Simulation summary

Ba3Ge2N2 (space group P21/m) | r²SCAN | net magnetic moment μ 0.00 μ_B/atom